compound  space group  system  functional  remark  result
Sc2Ni2In  P4/mbm  structure optimized with r2SCAN  r2SCAN + SOC + Boltzmann transport with a constant relaxation time  the same calculation in r2SCAN missed its lab check on Hall coefficients for a constant mean free path; so anisotropic that a polycrystal's value can lie far from the mean  ordinary RH at 295 K (H ∥ a, low-field limit, negative if electron-like) 0.144 ×10⁻¹⁰ m³/C; ordinary Hall resistivity per unit field ρH/B at 295 K for weak B along c (negative for electron-like conduction) -15.1 ×10⁻¹⁰ m³/C; direction-averaged initial slope dρ_H/dB of the ordinary Hall resistivity at 295 K (negative if electron-like) -4.93 ×10⁻¹⁰ m³/C
Y3In5  Cmcm  relaxed using the r2SCAN functional, b the shortest axis and c the longest  PBEsol + Boltzmann transport with a constant mean free path  the same calculation in r2SCAN missed its lab check; the mean Hall coefficient's sign depends on the scattering that is assumed  ordinary RH at 295 K (H ∥ a, low-field limit, negative if electron-like) 1.26 ×10⁻¹⁰ m³/C; low-field ordinary Hall constant at 295 K for a field applied along the b direction (positive if hole-like) -0.720 ×10⁻¹⁰ m³/C; ordinary Hall resistivity per unit field ρH/B at 295 K for weak B along c (negative for electron-like conduction) 1.24 ×10⁻¹⁰ m³/C; direction-averaged initial slope dρ_H/dB of the ordinary Hall resistivity at 295 K (negative if electron-like) 0.596 ×10⁻¹⁰ m³/C
skutterudite NiSb3  -  structure optimized with r2SCAN  HSE06 + Boltzmann transport with a constant relaxation time  the same calculation in r2SCAN missed its lab check on Hall coefficients for a constant mean free path  low-field Hall coefficient R0 at T = 295 K -4.02 ×10⁻¹⁰ m³/C
CaRh2Ge2  I4/mmm  structure optimized with r2SCAN  LAK + Boltzmann transport with a constant relaxation time  the same calculation in r2SCAN missed its lab check on Hall coefficients for a constant mean free path; the mean Hall coefficient's sign depends on the scattering that is assumed  ordinary RH at 295 K (H ∥ a, low-field limit, negative if electron-like) 3.94 ×10⁻¹⁰ m³/C; ordinary Hall resistivity per unit field ρH/B at 295 K for weak B along c (negative for electron-like conduction) -0.242 ×10⁻¹⁰ m³/C; direction-averaged initial slope dρ_H/dB of the ordinary Hall resistivity at 295 K (negative if electron-like) 2.54 ×10⁻¹⁰ m³/C
half-Heusler MgNiSb  F-43m  r2SCAN structure  r2SCAN + Boltzmann transport with a constant relaxation time  this method missed its lab check on Hall coefficients for a constant mean free path  low-field Hall coefficient R0 at T = 295 K 1.76 ×10⁻¹⁰ m³/C
SrPd4B  Pnma  relaxed using the r2SCAN functional, b the shortest axis and c the longest  r2SCAN + SOC + Boltzmann transport with a constant relaxation time  the same calculation in r2SCAN missed its lab check on Hall coefficients for a constant mean free path; the mean Hall coefficient's sign depends on the scattering that is assumed; so anisotropic that a polycrystal's value can lie far from the mean  ordinary RH at 295 K (H ∥ a, low-field limit, negative if electron-like) 4.58 ×10⁻¹⁰ m³/C; low-field ordinary Hall constant at 295 K for a field applied along the b direction (positive if hole-like) -4.97 ×10⁻¹⁰ m³/C; ordinary Hall resistivity per unit field ρH/B at 295 K for weak B along c (negative for electron-like conduction) -10.3 ×10⁻¹⁰ m³/C; direction-averaged initial slope dρ_H/dB of the ordinary Hall resistivity at 295 K (negative if electron-like) -3.55 ×10⁻¹⁰ m³/C
BaCuP  P63/mmc  r2SCAN structure  HSE06 + Boltzmann transport with a constant relaxation time  the same calculation in r2SCAN missed its lab check on Hall coefficients for a constant mean free path; its Fermi surface is small, so slight doping could change this greatly; the mean Hall coefficient's sign depends on the scattering that is assumed; so anisotropic that a polycrystal's value can lie far from the mean  ordinary RH at 295 K (H ∥ a, low-field limit, negative if electron-like) -331 ×10⁻¹⁰ m³/C; ordinary Hall resistivity per unit field ρH/B at 295 K for weak B along c (negative for electron-like conduction) 2170 ×10⁻¹⁰ m³/C; direction-averaged initial slope dρ_H/dB of the ordinary Hall resistivity at 295 K (negative if electron-like) 504 ×10⁻¹⁰ m³/C
Cu3SbSe4  I-42m  r2SCAN structure  r2SCAN + SOC + Boltzmann transport with a constant relaxation time  the same calculation in r2SCAN missed its lab check on Hall coefficients for a constant mean free path  ordinary RH at 295 K (H ∥ a, low-field limit, negative if electron-like) 0.925 ×10⁻¹⁰ m³/C; ordinary Hall resistivity per unit field ρH/B at 295 K for weak B along c (negative for electron-like conduction) -14.7 ×10⁻¹⁰ m³/C; direction-averaged initial slope dρ_H/dB of the ordinary Hall resistivity at 295 K (negative if electron-like) -4.28 ×10⁻¹⁰ m³/C
NiCuSb2  P-3m1  structure optimized with r2SCAN  HSE06 + Boltzmann transport with a constant relaxation time  the same calculation in r2SCAN missed its lab check on Hall coefficients for a constant mean free path; the mean Hall coefficient's sign depends on the scattering that is assumed  ordinary RH at 295 K (H ∥ a, low-field limit, negative if electron-like) 0.017 ×10⁻¹⁰ m³/C; ordinary Hall resistivity per unit field ρH/B at 295 K for weak B along c (negative for electron-like conduction) 0.830 ×10⁻¹⁰ m³/C; direction-averaged initial slope dρ_H/dB of the ordinary Hall resistivity at 295 K (negative if electron-like) 0.288 ×10⁻¹⁰ m³/C
YPdIn  P-62m  r2SCAN structure  LAK + Boltzmann transport with a constant relaxation time  the same calculation in r2SCAN missed its lab check on Hall coefficients for a constant mean free path; may not be converged; so anisotropic that a polycrystal's value can lie far from the mean  ordinary RH at 295 K (H ∥ a, low-field limit, negative if electron-like) 1.57 ×10⁻¹⁰ m³/C; ordinary Hall resistivity per unit field ρH/B at 295 K for weak B along c (negative for electron-like conduction) 14.9 ×10⁻¹⁰ m³/C; direction-averaged initial slope dρ_H/dB of the ordinary Hall resistivity at 295 K (negative if electron-like) 6.03 ×10⁻¹⁰ m³/C
Ti6Ge5  Ibam  r2SCAN structure, axes c < a < b  LAK + Boltzmann transport with a constant relaxation time  the same calculation in r2SCAN missed its lab check on Hall coefficients for a constant mean free path; the mean Hall coefficient's sign depends on the scattering that is assumed; so anisotropic that a polycrystal's value can lie far from the mean  ordinary RH at 295 K (H ∥ a, low-field limit, negative if electron-like) 7.54 ×10⁻¹⁰ m³/C; low-field ordinary Hall constant at 295 K for a field applied along the b direction (positive if hole-like) -0.009 ×10⁻¹⁰ m³/C; ordinary Hall resistivity per unit field ρH/B at 295 K for weak B along c (negative for electron-like conduction) 1.57 ×10⁻¹⁰ m³/C; direction-averaged initial slope dρ_H/dB of the ordinary Hall resistivity at 295 K (negative if electron-like) 3.03 ×10⁻¹⁰ m³/C
SrAu2Ga2  P4/nmm  r2SCAN structure  PBEsol + Boltzmann transport with a constant relaxation time  the same calculation in r2SCAN missed its lab check on Hall coefficients for a constant mean free path; the mean Hall coefficient's sign depends on the scattering that is assumed; so anisotropic that a polycrystal's value can lie far from the mean  ordinary RH at 295 K (H ∥ a, low-field limit, negative if electron-like) -0.351 ×10⁻¹⁰ m³/C; ordinary Hall resistivity per unit field ρH/B at 295 K for weak B along c (negative for electron-like conduction) -1.12 ×10⁻¹⁰ m³/C; direction-averaged initial slope dρ_H/dB of the ordinary Hall resistivity at 295 K (negative if electron-like) -0.609 ×10⁻¹⁰ m³/C
Hf5Ge3  P63/mcm  structure optimized with r2SCAN  LAK + Boltzmann transport with a constant relaxation time  the same calculation in r2SCAN missed its lab check on Hall coefficients for a constant mean free path  ordinary RH at 295 K (H ∥ a, low-field limit, negative if electron-like) -2.38 ×10⁻¹⁰ m³/C; ordinary Hall resistivity per unit field ρH/B at 295 K for weak B along c (negative for electron-like conduction) 8.25 ×10⁻¹⁰ m³/C; direction-averaged initial slope dρ_H/dB of the ordinary Hall resistivity at 295 K (negative if electron-like) 1.16 ×10⁻¹⁰ m³/C
ZrMoGe  Pnma  relaxed using the r2SCAN functional, b the shortest axis and c the longest  PBEsol + Boltzmann transport with a constant mean free path  the same calculation in r2SCAN missed its lab check; a component's sign depends on the scattering that is assumed  ordinary RH at 295 K (H ∥ a, low-field limit, negative if electron-like) 0.214 ×10⁻¹⁰ m³/C; low-field ordinary Hall constant at 295 K for a field applied along the b direction (positive if hole-like) -3.23 ×10⁻¹⁰ m³/C; ordinary Hall resistivity per unit field ρH/B at 295 K for weak B along c (negative for electron-like conduction) -2.64 ×10⁻¹⁰ m³/C; direction-averaged initial slope dρ_H/dB of the ordinary Hall resistivity at 295 K (negative if electron-like) -1.89 ×10⁻¹⁰ m³/C
B2 LuMg  -  -  PBEsol + Boltzmann transport with electron-phonon scattering  the same calculation in r2SCAN missed its lab check on Hall coefficients for a constant mean free path  low-field Hall coefficient R0 at T = 295 K -1.46 ×10⁻¹⁰ m³/C; phonon-limited Hall mobility μH at 295 K 5.8 cm2/V·s
YCuIn  P-62m  structure optimized with r2SCAN  r2SCAN + SOC + Boltzmann transport with a constant relaxation time  the same calculation in r2SCAN missed its lab check on Hall coefficients for a constant mean free path; so anisotropic that a polycrystal's value can lie far from the mean  ordinary RH at 295 K (H ∥ a, low-field limit, negative if electron-like) 2.14 ×10⁻¹⁰ m³/C; ordinary Hall resistivity per unit field ρH/B at 295 K for weak B along c (negative for electron-like conduction) 22.1 ×10⁻¹⁰ m³/C; direction-averaged initial slope dρ_H/dB of the ordinary Hall resistivity at 295 K (negative if electron-like) 8.79 ×10⁻¹⁰ m³/C